First-principles data

Calculations on LiFe$_{2}$OF$_{5}$ (space group Pc) with HSE06 yield a sizes of the largest moments within atomic spheres (Fe) of 3.90 μB.

Calculations on CaYGa$_{3}$O$_{7}$ (space group Cmm2) with r2SCAN shifted to the HSE06 gap yield an onset of direct absorption at 1 per μm of 4.98 eV, a calculated onset above band gap of 0.03 eV, an onset of direct absorption at 10 per μm of 5.70 eV, a direct absorption at 589 nm of 0.00 per μm and an efficiency of an ideal solar cell 0.5 μm thick by direct absorption of 0.0 %.

With r2SCAN, we obtain for Be$_{2}$Ge$_{2}$AsP$_{3}$ (space group C2) an electrons per atom (filled shells, Ge 4s) of 1.3, a band centre from the valence band top (filled shells, Ge 4s) of -9.57 eV, an electrons per atom (filled shells, Ge 4p) of 2.4, an electrons per atom (filled shells, As 4s) of 1.4, a band centre from the valence band top (filled shells, As 4s) of -11.06 eV and an electrons per atom (filled shells, As 4p) of 3.5.

With r2SCAN, we obtain for Ti$_{2}$MoMn$_{3}$ (space group P4/mmm) a mean Bader basin volume (Ti) of 9.8 Å³, a mean Bader basin volume (Mo) of 14.9 Å³ and a mean Bader basin volume (Mn) of 14.7 Å³.

Calculations on BaMgAg$_{2}$Ga (space group Imm2) with r2SCAN yield an electrons per atom (filled shells, Ga 4p) of 3.1 and a band centre from the Fermi level (filled shells, Ga 4p) of -1.82 eV.

Calculations on CuNi$_{2}$IrO$_{6}$ (space group P1) with r2SCAN+U yield a formation energy of -0.95 eV/atom.

Calculations on Mn$_{4}$CuAlC$_{2}$ (space group P$\bar{6}$m2) with r2SCAN yield an electrons per atom (filled shells, C 2p) of 3.4 and a band centre from the Fermi level (filled shells, C 2p) of -5.24 eV.

Calculations on CeMn2UO8 (space group I-4) with r2SCAN+U yield a mean Bader basin volume (Ce) of 14.7 Å³, a mean Bader basin volume (Mn) of 9.3 Å³, a mean Bader basin volume (U) of 13.4 Å³ and a mean Bader basin volume (O) of 12.5 Å³.

Calculations on Ru$_{2}$SbTe$_{3}$ (space group Pm) with r2SCAN yield an interband ε2 (0.5 eV) of 14, an interband ε2 (0.75 eV) of 5.3, an interband ε2 (1 eV) of 6.6, an interband ε2 (1.25 eV) of 8.0, an interband ε2 (1.5 eV) of 12 and an interband ε2 (2 eV) of 15.

With r2SCAN+U+rVV10, we obtain for Cs3NaV2Cl9 (space group C2/m) a mean electron effective mass of 26.00 m_e.

With r2SCAN, we obtain for Ag$_{3}$Ga$_{8}$ (space group Pm$\bar{3}$m) (remark: metallic, and in good metals electrons carry most of the heat) a bulk over shear modulus of 3.31, a longitudinal sound speed of 3.69 km/s, a transverse sound speed of 1.71 km/s, a mean sound speed of 1.93 km/s, a Debye temperature of 215 K and a minimum lattice thermal conductivity of 0.55 W/(m K).

With r2SCAN, we obtain for Na3AgCl4 (space group I4/mmm) a formation energy of -1.73 eV/atom.

Calculations on In$_{2}$CrF$_{4}$ (space group I4/mmm) with HSE06 yield a sizes of the largest moments within atomic spheres (Cr) of 3.07 μB.

With r2SCAN, we obtain for CeAm$_{5}$N$_{6}$ (space group C2/m) a calculated band gap with spin-orbit coupling of 0.00 eV.

With HSE06, we obtain for RhS2 (space group Pa-3) a sizes of the largest moments within atomic spheres (Rh) of 0.67 μB.

With r2SCAN, we obtain for CaPdAuBi (space group F$\bar{4}$3m) an electrons per atom (filled shells, Pd 4d) of 9.6, a band centre from the Fermi level (filled shells, Pd 4d) of -2.54 eV, an electrons per atom (filled shells, Au 5d) of 9.8, a band centre from the Fermi level (filled shells, Au 5d) of -4.80 eV, an electrons per atom (filled shells, Bi 6s) of 1.9 and a band centre from the Fermi level (filled shells, Bi 6s) of -11.29 eV.

Calculations on ScHfRhPt (space group F$\bar{4}$3m) with r2SCAN yield an interband ε2 (0.5 eV) of 21, an interband ε2 (0.75 eV) of 19, an interband ε2 (1 eV) of 8.9, an interband ε2 (1.25 eV) of 6.4, an interband ε2 (1.5 eV) of 10 and an interband ε2 (2 eV) of 4.9.

With r2SCAN+rVV10, we obtain for K$_{3}$Ce$_{3}$PuS$_{8}$ (space group R$\bar{3}$m) a formation energy of -2.07 eV/atom.

Calculations on Y$_{5}$PTe$_{4}$ (space group I4/mmm) with r2SCAN+rVV10 yield a bulk modulus of 67 GPa.

Calculations on Sm$_{2}$Ru$_{3}$Ge$_{5}$ (space group Ibam) with r2SCAN yield a formation energy of -0.69 eV/atom.

With r2SCAN, we obtain for Sc$_{2}$AgAu (space group P4/mmm) a unscreened plasma energy of free electrons of 5.24 eV, a least unscreened plasma energy over polarisations of 5.10 eV, a lowest plasmon of 11.58 eV, a plasmonic quality −ε1/ε2 at 633 nm of 0.47, a sunlight absorbed by an opaque piece of 42 % and a daylight through a 10 nm film of 57 %.

With r2SCAN+rVV10 shifted to the HSE06 gap, we obtain for CaI2 (space group P-3m1) an onset of direct absorption at 1 per μm of 5.21 eV, a calculated onset above band gap of 0.65 eV, an onset of direct absorption at 10 per μm of 5.31 eV, a direct absorption at 589 nm of 0.00 per μm and an efficiency of an ideal solar cell 0.5 μm thick by direct absorption of 0.0 %.

Calculations on Ti4GeSi7 (space group P-1) with r2SCAN yield a nearest neighbours (Si–Si) of 2.39 Å, a nearest neighbours (Ge–Si) of 2.44 Å and a nearest neighbours (Ti–Si) of 2.56 Å.

With r2SCAN, we obtain for Ir$_{2}$InB$_{2}$ (space group I4/mmm) a plasma frequency of 3.19 eV, a rms Fermi velocity of 3.75 ×10⁵ m/s, a resistivity times mean free path of 20.5 ×10⁻¹⁶ Ω m², a lowest plasma frequency of 2.94 eV, a highest plasma frequency of 3.30 eV and a resistivity times mean free path along best axis of 18.4 ×10⁻¹⁶ Ω m².